DFT results

When tetragonal Cu₂Pd₅Sb (I4/mmm) is calculated with PBEsol+SOC, the average DOS within approximately ±0.2 eV of the Fermi level is 0.450 states/eV per atom.